Simulation summary

PBEsol + dilute-defect thermodynamics run on orthorhombic Al6Re (Cmcm, orthorhombic), Al-rich by 0.2 at.% (remark: the same calculation in r2SCAN missed its lab check on diffusion in compounds) finished: effective activation energy at 300 °C of diffusion by the Al vacancy, formation plus migration (along a) = 2.19 eV, effective activation energy at 300 °C of diffusion by the Al interstitial, formation plus migration (along a) = 1.75 eV